Calculated properties

## HgSb2SeSCl2 (Cm)
hybrid DFT (HSE06) results
remark: doubtful: it relaxed to a cell whose proportions differ from the given one's by over 8%
ΔH_mix relative to HgSb2Se2Cl2 (C2/m) and HgSb2S2Cl2 (C2/m): 1.552 meV atom⁻¹